DFT results

MgPt3 (space group I4/mmm); revTPSS; density of electronic states g(E) within roughly 0.4 eV on either side of the Fermi level 0.686 states/eV per atom
Ti5In2Sb (space group I4/mmm, no. 139), (100) facet, slab thickness = 8.3 Å; HSE12s (remark: doubtful: it includes the strain energy of another functional's geometry); surface energy γ 1.6 J m-2
ZnGa2S2Te2 (space group P1, no. 1); DFT (LDA); calculated band gap 1.3 eV
SbSBr (space group C2/m), neutral Br vacancy, 36-atom cell, from the pure elements; DFT (LDA) (remark: doubtful: it includes the strain energy of another functional's geometry); formation enthalpy 2.6 eV
InGa3N2As2 (space group P3m1, no. 156), (11-20) facet, slab thickness = 5.4 Å; DFT-HSE06; calculated min. direct gap 1.491 eV
ScPdIn2 (space group C2/m), Sn substituting for In (12-fold site), 1 in 16; DFT-r2SCAN; substitution energy 0.1 eV
MgHfBi (space group P4/nmm), (100) surface, 10.8 Å film; DFT-HSE06; density of electronic states g(E) within roughly 0.2 eV on either side of the Fermi level 0.340 states/eV per atom
InSbS (space group C2/m), sheet, 1 layer; mTASK; E_vac − E_VBM 5.5 eV
Zr2SnSiTe2 (space group P-4m2, no. 115), neutral Zr vacancy, 24 atoms per supercell; DFT-HSE06; calculated energy separation between the highest filled and lowest empty states 0.000 eV
CsGaSe2 (space group C2/c); HISS; calculated band gap 3.9 eV
2H-BaNiO3 (space group P63/mmc), (11-20) surface, 11.2 Å film; DFT-r2SCAN; CBM depth below vacuum 3.9 eV
CdHg2S3 (space group I-4m2), (100) surface, 8.3 Å film; optB88-vdW (remark: doubtful: it includes the strain energy of another functional's geometry); surface energy γ 0.4 J m-2
InGa5AsSb5 (space group P2, no. 3), neutral As-on-Sb antisite defect (site 2 of 3), 24 atoms per supercell; DFT-r2SCAN; mean outward NN displacement Δr around the defect -0.122 Å; largest displacement magnitude among host-lattice atoms 0.128 Å
Ti2V2AlN3 (space group P63/mmc); r2SCAN+D3(BJ)-ATM; heat of formation -1.4 eV/atom
FeGaAl (space group I4mm); SevenNet-l3i5 (machine-learned potential) (remark: without LO-TO splitting); highest Γ-point phonon frequency 314 cm-1
Ca2Cu2Ga, thin (100)-oriented layer, around 8 angstroms thick, outermost calcium swapped out for magnesium; DFT-r2SCAN; density of electronic states g(E) within roughly 0.2 eV on either side of the Fermi level 0.425 states/eV per atom
Cd4ZnSe4Te (space group Cm), neutral Te interstitial, 30-atom cell, from the pure elements; DFT-r2SCAN; formation enthalpy 1.9 eV
MnCo2Sn (space group Fm-3m, no. 225), Sb-on-Mn substitution, substituted fraction x = 1/8; AM05; density of electronic states g(E) within roughly 0.4 eV on either side of the Fermi level 0.463 states/eV per atom; near-EF spin polarization 24.33 %; net magnetic moment of the simulation cell (spin only) 38.17 μB; maximum atom-resolved spin moment 3.222 μB
Ca3Mg7Zn2 (space group C2/m, no. 12), neutral H interstitial, 36 atoms per supercell; BEEF-vdW (remark: doubtful: the cell, or its vacuum, may be too small for this result); density of electronic states g(E) within roughly 0.4 eV on either side of the Fermi level 0.567 states/eV per atom
Nb2Cu (space group I4/mcm, no. 140), (101) facet, slab thickness = 5.7 Å; DFT-PBEsol; density of electronic states g(E) within roughly 0.2 eV on either side of the Fermi level 1.227 states/eV per atom
L21 ZrAu2In; N12; density of electronic states g(E) within roughly 0.4 eV on either side of the Fermi level 0.385 states/eV per atom
Sc2AlSi2 (space group P4/mbm, no. 127), (100) facet, slab thickness = 9.8 Å; DFT-r2SCAN (remark: doubtful); density of electronic states g(E) within roughly 0.2 eV on either side of the Fermi level 0.590 states/eV per atom
Ti3Zn2Ga (space group P4/mmm, no. 123), (101) facet, slab thickness = 8.1 Å; DFT-PBEsol; calculated band gap 0.0 eV
HfSnO4 (space group P-421m, no. 113), neutral H interstitial, relative to the pure elements, supercell of 24 atoms; MACE-MPA-0 (machine-learned potential); formation enthalpy 0.0 eV
Y2Se3 (space group C2/c, no. 15), (010) facet, slab thickness = 12.0 Å; DFT-PBEsol; E_vac − E_VBM 5.5 eV
YRuAl11 (space group P-1, no. 2), neutral N interstitial, 26 atoms per supercell; DFT-r2SCAN; density of electronic states g(E) within roughly 0.4 eV on either side of the Fermi level 0.352 states/eV per atom
Sc2C (space group P-3m1, no. 164); DFT-PBEsol; cell volume per atom 18 Å^3/atom
pyrite-type RuO2, Au-on-Ru substitution, substituted fraction x = 1/16; DFT-r2SCAN; density of electronic states g(E) within roughly 0.4 eV on either side of the Fermi level 0.480 states/eV per atom
Co2ZnGe (space group P4/mmm, no. 123), Ni-on-Co substitution, substituted fraction x = 1/16; DFT-PBEsol; substitution energy -0.1 eV
SrNiF4 (space group Cmc21, no. 36), (010) facet, slab thickness = 21.5 Å; DFT-HSE06 (remark: not the ground state); maximum atom-resolved spin moment 1.800 μB
Rb2NaAsF6 (space group Fm-3m), Mg substituting for Na, 1 in 4; DFT-PBEsol (remark: doubtful); net magnetic moment of the simulation cell (spin only) 0.412 μB; maximum atom-resolved spin moment 0.047 μB
Nb4CuGaC2 (space group P-6m2, no. 187); DFT-PBEsol; cell volume per atom 14 Å^3/atom